C on N's site next to a vacancy of B in BN (F-43m) (charge 0, spin 1, about C3v symmetry, nucleus: B with 4 N at 1.53 to 1.58 Å, 1.53 Å from the atom with the most spin, mean of 3 alike) was studied in DD-PBE0 on HSE06 geometries, where its isotropic component of the boron-11 hyperfine interaction equals -8.01 MHz, its A$_{dip}$(¹¹B) (A∥ = A$_{iso}$ + 2A_dip) equals 1.18 MHz and its net unpaired spin inside the atomic Voronoi polyhedron equals -0.006 electrons.
A defect pair of B replacing Ga and Ca replacing Ga in wurtzite gallium nitride (charge 0, spin 1/2, about Cs symmetry, nucleus: B with 3 N at 1.45 to 1.54 Å, part of the defect, 2.9 Å from the atom with the most spin) was studied in r2SCAN on HSE06 geometries (remark: in a test radical the isotropic part was over 25% off the all-electron value), where its isotropic component of the boron-11 hyperfine interaction equals -0.32 MHz and its A$_{dip}$(¹¹B) (A∥ = A$_{iso}$ + 2A_dip) equals 0.48 MHz.